First-principles data

Within optB88-vdW on rev-vdW-DF2 geometries, an ordered monolayer of the thiol C12H23F3S (R-SH → RS* + ½ H2, R = 12,12,12-trifluorododecyl) on clean (110) facet of NiAl (remark: this kind of calculation missed its lab check) is found to have a surface coverage that minimizes the energy per molecule (out of 2.89, 3.46 and 4.33) of 2.89 molecules/nm².

Within optB88-vdW on rev-vdW-DF2 geometries, an ordered monolayer of the thiol C6HF5S (R-SH → RS* + H*, R = pentafluorophenyl, H* on a surface anion) on unmodified WO₃(001) in the monoclinic phase (remark: this kind of calculation missed its lab check; at one density or more, protons moved, so the layer isn't quite the equation's product) is found to have a grafting density that minimizes the energy per molecule (candidates 1.84 and 3.69) of 3.69 molecules/nm².

Within BEEF-vdW on rev-vdW-DF2 geometries, an ordered monolayer of the phosphonic acid C12H27O3P (R-PO(OH)2 → RPO3H* + H*, R = dodecyl, H* on a surface anion) on rutile SnO₂, clean (110) surface (remark: this kind of calculation missed its lab check; sensitive to the slab's thickness; at one density or more, not every molecule is bonded to the surface; at one density or more, a proton has passed between the heads, so the equation gives their average form; at one density or more, protons moved, so the layer isn't quite the equation's product) is found to have a surface coverage that minimizes the energy per molecule (out of 2.33, 3.11 and 4.66) of 2.33 molecules/nm².

Within optB88-vdW on rev-vdW-DF2 geometries, an ordered monolayer of the aminosilane C16H37NSi (O-H* + R-SiMe2(NMe2) → O-SiMe2R* + HNMe2, R = dodecyl) on hydroxylated wurtzite ZnO(0001), with 5.6 bridging OH per nm² (remark: this kind of calculation missed its lab check; the polar slab has an unscreened field) is found to have a grafting density that minimizes the energy per molecule (candidates 2.22 and 2.77) of 2.77 molecules/nm².